Calculated properties

DFT-HSE06 predicts that La on Zr's site next to Ti on Hf's site in HfZrO4 (space group Pc) (polar orthorhombic phase, Hf and Zr in alternate (001) planes, charge 0, spin 1/2, about C1 symmetry, nucleus: Hf with 7 O at 2.01 to 2.32 Å, 2.14 Å from the atom with the most spin) (remark: a lower, rearranged state exists) has a net spin on the atom (in its Voronoi cell) of -0.001 electrons, a net p spin on the atom (in its PAW sphere) of 0.001 electrons and a net d spin on the atom (in its PAW sphere) of -0.002 electrons.

PBEsol on HSE06 geometries predicts that Nb on Sn's site next to Zn on Sn's site in rutile SnO2 (space group P42/mnm) (charge +1, spin 1, about C1 symmetry, nucleus: Sn with 6 O at 2.02 to 2.21 Å, 3.69 Å from the atom with the most spin) (remark: not a gapped ground state in this method) has a net spin on the atom (in its Voronoi cell) of -0.006 electrons.

RPBE//rev-vdW-DF2 gives the transfer of one hydrogen atom from CH3CH2I* to the surface, leaving CH2CH2I*, on Rh(111) initially covered with 1.9 Cp rings/nm² (1.57 nm² surface supercell) (remark: an adsorbed state may be short-lived; only an estimate, as no saddle converged; further bonds break past the saddle) a reverse activation barrier from the separately adsorbed products of 0.75 eV.

DFT-HSE06 predicts that O-site F (FO) in cubic lanthanum(III) oxide (remark: a further charge may be stable; this method missed its lab check) has a highest stable charge of 1 e and a lowest stable charge of 0.00 e.

PBEsol ΔSCF on r2SCAN+rVV10 geometries gives a surface In atom (bonded to 3 As, and to O of the adsorbate; 0.6 Å below the adsorbate-free surface's top heavy atom; one of 2 alike) beside the adsorbed product of the step MoO2Cl2 → MoO2Cl* + Cl* on clean InAs(110) (surface coverage 0.64 nm⁻²) (remark: its lab check passed, but had no case like this; its calibration, in a metal, may not carry over; the product may have lower forms) a core-level In 3d5/2 binding energy (from the vacuum level of the adsorbate-free surface, calibrated to one measured line) of 448.99 eV.

DFT-HSE06 gives oxygen interstitial close to the amorphous HfO2/amorphous In3GaZn2O8 interface (4.3 Å into amorphous In3GaZn2O8 from interface 2, bonded to 1 In + 2 O at charge +2 and to 3 In + 1 Zn at charge -2) (remark: one site in one model; the glass itself may hold the carrier; not converged with the cell's size; its depth differs with its charge; this method missed its lab check; includes rebonding) a mass-weighted displacement ΔQ between the charge states (+2/0) of 20.6 amu^½ Å.

optB88-vdW//rev-vdW-DF2 gives NH3 adsorbed on Ir(111) precovered with hexafluoroacetylacetonate at 1.9 per nm² (1.61 nm² cell, hfac: hexafluoroacetylacetonate) (remark: the same calculation in rev-vdW-DF2 missed its lab check on clean surfaces; the clean surface's cell may differ in width) a change in adsorption energy from the clean surface (positive if weaker) of -0.25 eV.

DFT-HSE06 predicts that interstitial H near the interface of Al2O3 on As-terminated GaAs(001) (7.3 Å into the GaAs from interface 2, the lower As-terminated (001) face of GaAs against Al2O3, bonded to 1 As + 1 Ga at charge +1, bonded to 1 Ga at charge -1, Fermi level at the VBM of GaAs, against H2 molecules) (remark: one site in one model; not checked against measurements) has a formation energy (charge +1) of 0.74 eV and a formation energy (charge 0) of 1.84 eV.

r2SCAN on r2SCAN+rVV10 geometries gives a Xe atom (no bond to the surface) of reacted XeF2 (split into Xe (with no bond to the surface) and 2 × F (on Si)) on Cl–Si(111) (one Si–Cl bond per top-layer atom) (surface coverage 0.87 nm⁻²) (remark: other products may be lower) a Bader charge of Xe (ground state) of 0.01 e, a Bader charge of Xe (with the core hole, counting its charge) of 0.98 e and an adsorbate's gain of Bader electrons with the core hole (which overstates the charge transfer) of 0.05.

DFT-HSE06 gives Ga-site In paired with a Ga vacancy defect (InGa–VGa) in β-gallia (charge -2, spin 1/2, on the Ga site with 4 O at a mean 1.84 Å and the Ga site with 6 O at a mean 2.00 Å, about Cs symmetry, nucleus: In with 6 O at 2.08 to 2.23 Å, part of the defect, 6.8 Å from the atom with the most spin) (remark: the isotropic part lacks core polarization) a principal ¹¹⁵In hyperfine value (smallest in size) of -0.25 MHz, a principal ¹¹⁵In hyperfine value (middle in size) of -0.37 MHz and a principal ¹¹⁵In hyperfine value (largest in size) of -0.37 MHz.

ωB97M-V/SMD//B3LYP-D4 gives Si-Si bond cleavage in Si(SiH3)2F-SiH3 (a cluster model of silicon) by NH2O⁻ in aqueous solution (plus 3 explicit H2O, etchant conc. 1 M, proceeding associatively) (remark: this method missed its lab check; the change with temperature is unreliable; rough, as its top isn't a saddle) a Gibbs energy barrier at 80 °C (largest rise from the reactants or any minimum reached first, even off the path) of 73.7 kJ/mol and a log10 of the Eyring rate per bond in s⁻¹ (80 °C, 1 mol/L of etchant) of 2.0.

r2SCAN ΔSCF on r2SCAN+rVV10 geometries predicts that a Hf atom (in C9H24HfN3; bonded to 3 N, and to O of the surface) of the adsorbed product of the step Hf(NEtMe)4 → Hf(NEtMe)3* + NEtMe* on hydroxyl-free, siloxane-reconstructed α-quartz SiO2(0001) surface (surface coverage 0.70 nm⁻²) (remark: its lab check passed, but had no case like this; its calibration, in a metal, may not carry over; the product may have lower forms; less sure for a transition metal in a compound) has a core-level Hf 4f7/2 binding energy (from the vacuum level of the adsorbate-free surface, calibrated to one measured line) of 20.67 eV.